First-principles data

Calculations on Cs2Zn3F8 [C2/m] with HSE yield a calculated E_gap of 6.52 eV.